DFT results

PBEsol run on NiPt (R-3m) finished: calculated density = 16.20 g/cm³, mean nearest-neighbour (NN) spacing = 2.602 angstrom, lattice constant a = 2.679 angstrom, cell length c = 12.55 angstrom, average Pt-site bond length (12 nearest neighbors) = 2.640 angstrom